[mTASK] CdLi₂S₂Se₂Si [C2]: CBM effective mass = 0.30 m_e
[DFT-r2SCAN] NaCaInF6 [P3]: average volume per atom = 11.6 Å^3/atom
[DFT-HSE06] Nb₇Pt [R3̄m]: density of electronic states g(E) within roughly 0.4 eV on either side of the Fermi level = 0.622 states/eV per atom
[DFT-PBEsol] BaFeSeO6 [P312], on the lattice of BaFeTeO6: magnetization M = 0.22 Bohr magnetons per atom